DFT results

Calculations on Sr2GeS4 (space group Ama2, #40) with r2SCAN meta-GGA yield a lattice thermal conductivity along a at 300 K by the Boltzmann equation in r2SCAN of 0.56 W/(m K), a lattice thermal conductivity along b at 300 K by the Boltzmann equation in r2SCAN of 0.57 W/(m K), a lattice thermal conductivity along c at 300 K by the Boltzmann equation in r2SCAN of 0.60 W/(m K), a free path beyond which half of the heat is carried at 300 K by the Boltzmann equation in r2SCAN of 4.0 nm, a mean lattice thermal conductivity with one isotope of each element at 300 K by the Boltzmann equation in r2SCAN of 0.58 W/(m K) and a share of the heat-carrying phonons' scattering that is by four-phonon collisions at 300 K by the Boltzmann equation in r2SCAN of 18.8 %.
With r2SCAN meta-GGA, we obtain for Ga2AlN3 (space group Imm2, #44) a lattice thermal conductivity along a at 300 K by the Boltzmann equation in r2SCAN of 149.62 W/(m K), a lattice thermal conductivity along b at 300 K by the Boltzmann equation in r2SCAN of 113.78 W/(m K), a lattice thermal conductivity along c at 300 K by the Boltzmann equation in r2SCAN of 116.80 W/(m K), a free path beyond which half of the heat is carried at 300 K by the Boltzmann equation in r2SCAN of 376.0 nm, a mean lattice thermal conductivity with one isotope of each element at 300 K by the Boltzmann equation in r2SCAN of 136.72 W/(m K) and a share of the heat-carrying phonons' scattering that is by four-phonon collisions at 300 K by the Boltzmann equation in r2SCAN of 2.4 %.
With r2SCAN meta-GGA, we obtain for Cd3Te2S (space group P3m1, #156) a lattice thermal conductivity along a at 300 K by the Boltzmann equation in r2SCAN of 3.77 W/(m K), a lattice thermal conductivity along b at 300 K by the Boltzmann equation in r2SCAN of 3.77 W/(m K), a lattice thermal conductivity along c at 300 K by the Boltzmann equation in r2SCAN of 3.56 W/(m K), a free path beyond which half of the heat is carried at 300 K by the Boltzmann equation in r2SCAN of 119.1 nm, a mean lattice thermal conductivity with one isotope of each element at 300 K by the Boltzmann equation in r2SCAN of 3.74 W/(m K) and a share of the heat-carrying phonons' scattering that is by four-phonon collisions at 300 K by the Boltzmann equation in r2SCAN of 26.6 %.
With r2SCAN meta-GGA, we obtain for Ca2FeTaO6 (space group P2_1/m, #11) (remark: without scattering by spins) a lattice thermal conductivity along a at 300 K by the Boltzmann equation in r2SCAN of 3.96 W/(m K), a lattice thermal conductivity along b at 300 K by the Boltzmann equation in r2SCAN of 4.68 W/(m K), a lattice thermal conductivity along c at 300 K by the Boltzmann equation in r2SCAN of 3.49 W/(m K), a mean lattice thermal conductivity with one isotope of each element at 300 K by the Boltzmann equation in r2SCAN of 4.05 W/(m K) and a lattice thermal conductivity in its best direction at 300 K by the Boltzmann equation in r2SCAN of 4.68 W/(m K).